Calculated properties

crystal & space group & theory & remark & E_f [eV per atom] \\
\hline
Sn4CdTe5 & I4 & MS0 & doubtful: it includes the strain energy of another functional's geometry & -0.25 \\
TaMo2TiS8 & P-6m2 & vdW-DF3-opt1 & - & -1.17 \\
GaAuTe2 & I-42d & MS0 & - & -0.27 \\
La3Rh2ZnGa2 & Cm & hybrid DFT (HSE06) & doubtful: it includes the strain energy of another functional's geometry & -0.69 \\
Sn2CaBaO6 & P4/mmm & SevenNet-0 (machine-learned potential) & - & -2.17 \\
Cr2Nb2HfN5 & Imm2 & DFT (PBEsol) & - & -1.02 \\
KHTeO3 & P-1 & MACE-MPA-0 (machine-learned potential) & - & -1.45 \\
AlGa3Zn2O8 & R-3m & SevenNet-l3i5+D3(BJ) (machine-learned potential) & - & -2.05 \\